amorphous In-Ga-O with In:Ga = 1:5, O atom (bonded to 3 In and 1 Ga at 1.88 to 2.44 Å), defect-free, melt-quenched sample 7; r²SCAN (remark: such values missed their lab check; a learned potential made the glass); oxygen-17 quadrupolar coupling C_Q: 3.16 MHz; asymmetry parameter of the nuclear quadrupole interaction: 0.59